Formula & Space group & Theory & Shear modulus μ [GPa] & Young's modulus [GPa] \\
\hline
VMo₇PdAu₃ & C2/m & DFT-r2SCAN & 76 & 204 \\
Zn₂AsI & Pna2₁ & r2SCAN+rVV10 & 18 & 48 \\
BaHf₃Sb₄ & Fmmm & r2SCAN+rVV10 & 37 & 92 \\
Pr₂Ni₂Pb & Cmmm & DFT-r2SCAN & 21 & 57 \\
Mn₆TiO₈ & Fm3̄m & DFT-r2SCAN & 58 & 152 \\
HgIn₄Te₃ & P2/c & r2SCAN+rVV10 & 12 & 34 \\
Cd₂Al₆Te₁₁ & C2 & r2SCAN+rVV10 & 17 & 44 \\
Ca6Bi2S9 & C2/c & r2SCAN+rVV10 & 36 & 89 \\
Mn2FeRh4Sb & Pmmn & DFT-r2SCAN & 83 & 218 \\
Hf₃Sn₂C₂ & P3̄m1 & DFT-r2SCAN & 89 & 221 \\
Cr₇Se₁₂ & C2/m & DFT-r2SCAN & 29 & 72 \\
Pd13Be11Zn2 & Cmmm & DFT-PBEsol & 63 & 171 \\